DFT results

crystal	system	theory	remark	result
Cl loss from SiCl₂* to give SiCl* and Cl* on the Si-terminated (110) facet of Mo₃Si already carrying 14.8 F adatoms per nm²	supercell area of 1.35 nm²	RPBE//rev-vdW-DF2	the layer has a lower arrangement that the search missed; the barrier may be too high, as the path starts above the reactants' lowest state; the surface itself rearranges; counts from the reactant's rearranged layer; the top may be too high, as its layer is in a higher form than the reactant's; may include a further rebuilding of the surface; any barrier to entering the layer is left out; only an estimate, as no saddle converged	energy of the transition state relative to the gas-phase reactant 1.28 eV
dissociation of NbF₅* into NbF₄* and F* on the Si-terminated NbSi₂(10-12) surface precovered with 13.7 Si atoms/nm²	supercell area of 1.53 nm²	rev-vdW-DF2	this method missed its lab check on clean surfaces' barriers; the layer has a lower arrangement that the search missed	energy of the transition state relative to the gas-phase reactant -0.79 eV; energy of the transition state less that on the clean surface, both relative to the gas -0.09 eV
reaction HCl* → Cl* + H* on Si-terminated IrSi(011) (axes b < a < c) precovered with 8.9 Cl per nm²	supercell area of 1.57 nm²	optB88-vdW//rev-vdW-DF2	the same calculation in rev-vdW-DF2 missed its lab check on clean surfaces' barriers; any barrier to entering the layer is left out	energy of the transition state relative to the gas-phase reactant 0.08 eV
reaction Rh(C2H4)2(acac)* → Rh(C2H4)2* + acac* on Rh(211) precovered with 7.9 NH per nm²	1.78 nm² cell, acac: acetylacetonate	RPBE//rev-vdW-DF2	-	energy of the transition state relative to the gas-phase reactant 2.51 eV